amorphous SiO<sub>2</sub> with 1.4 free OH per nm², top Si atom (originally bonded to 4 O) carrying 3 tfac (the surface has 3 H on its O atoms; tfac = trifluoroacetylacetonate), surface area of 1.45 nm² per cell by r²SCAN+rVV10 (remark: a state may be metastable; another Si also takes a fifth neighbour, which the equation doesn't show; crowded by its periodic images; one patch of a glass that a learned potential made; the site is in a strained three-membered ring; the surface is metastable, as it has a lower form) → outward displacement of the Si atom 2.06 Å